compound, symmetry, case, theory, calculated minimum direct band gap [eV]
CsRbO2, Imm2, "(100)-oriented surface, film thickness 8.4 Å", HSE06@PBE, 2.402